| compound | symmetry | case | functional | result |
|---|---|---|---|---|
| SiAs₄Se₈(311) surface | F4̄3m, no. 216 | - | r²SCAN+rVV10 | surface energy 0.3 J/m2 |
| CdZn₂BeTe₄ | I4̄2m, no. 121 | Sb(Te) center | the study of a defect (r²SCAN+rVV10, along one configuration coordinate) | room-temperature width of the acceptor's emission band 0.25 eV; defect's Huang-Rhys factor 8.8 |
| Ba₅SrMg₂Si₄O₁₆ | P2, no. 3 | - | r²SCAN | volume 14 Å³/atom |
| Bi₈Mo₇Se₁₄S₁₂ | R3, no. 146 | - | r²SCAN+rVV10 | density 6.26 g/cm³; energy above competing phases 16 meV/atom; cohesive energy 4.01 eV/atom |
| Cs₂Sc₄O₇ | C2/m, no. 12 | - | r²SCAN+rVV10 | volume 16 Å³/atom |
| LiSbO3 | R3c | - | r²SCAN | calculated least direct gap 2.89 eV |
| ScNbO₄ | P2/c, no. 13 | - | r²SCAN | formation energy -3.4 eV/atom |
| Pt8Ag | P-31m | (2-1-11) surface | r²SCAN | work function 5.6 eV |